First-principles data

crystal	symmetry	method	absorption of a small sphere in water (400 to 700 nm) [μm²/μm³]	absorption of a small sphere in water (700 to 1350 nm) [μm²/μm³]
ordered Mg$_{0.5}$Zn$_{0.5}$Ga$_3$	P4/mmm	r2SCAN	6.6	2.4